With G₀W₀@r2SCAN (with r2SCAN's spin-orbit coupling added), we obtain for Ga2Si2O7 in P21/c a computed G0W0+SOC direct band gap of 7.25 eV and a computed Eg,dir − Eg (G0W0+SOC) of 0.09 eV.

Calculations on ScHf2Sb (scandium hafnium antimonide) in Cmcm with r2SCAN yield a formation energy of -0.60 eV per atom.